compound & case & theory & remark & log10 of the reaction probability per collision from the gas (300 °C, if the layer doesn't block it) \\
\hline
bond-breaking step Mo(CH$_2$CHCHCH$_2$)$_3$* → Mo(CH$_2$CHCHCH$_2$)$_2$(CH$_2$CHCCH$_2$)* + H* on oxygen-precovered molybdenum (110), 11.4 O nm⁻² & surface cell area 1.75 nm² & harmonic transition-state theory on optB88-vdW//rev-vdW-DF2 & the same calculation in rev-vdW-DF2 missed its lab check on clean surfaces' barriers; the layer has a lower arrangement that the search missed; the barrier may be far too high, as the path may not begin at the reactant's lowest pose; the layer rearranges into a higher form than its reference, and a lower one may exist; any barrier to entering the layer is left out; may be too fast, as any rise to the separated fragments isn't counted & 0.0 \\
the reaction CH3OH* → CH3O* + H* on Ru(10-15) precovered with 1.8 (Cp) per nm² & 1.69 nm² cell & harmonic transition-state theory on RPBE//rev-vdW-DF2 & any barrier to entering the layer is left out & -5.7 \\